Simulation summary

hexagonal LaPO$_{4}$ / HSE06 / calculated band gap: 7.0 eV; vs expt.: LaPO4 (P21/c): band gap 8.7 eV
Ba$_{4}$OI$_{6}$ [P6$_{3}$mc, no. 186] / r²SCAN, of the electrons alone, at long wavelengths / birefringence: 0.007 / refractive index: 1.961
TaPd$_{2}$ [Immm, no. 71] / r²SCAN / width of the hyperbolic range of photon energy: 0.00 eV / chroma C*: 1 / lightness L*: 76 / redness a*: 1 / yellowness b*: 0.00 / least plasma energy over polarisations: 3.81 eV
MoO$_{2}$Cl$_{2}$·H$_{2}$O [Pmn2$_{1}$, no. 31] / HSE06 / calculated band gap: 3.5 eV
BaSnOTe [P4/nmm, no. 129] / r²SCAN / formation energy: -1.6 eV/atom
Cu$_{2}$MoSe$_{4}$ [I$\bar{4}$2m, no. 121] / r²SCAN / formation energy: -0.4 eV/atom
Nb$_{2}$ZnN [P6$_{3}$/mmc, no. 194] / PBEsol / formation energy: -0.7 eV/atom
Li2Si [R-3m] / r²SCAN+rVV10 / formation energy: -0.2 eV/atom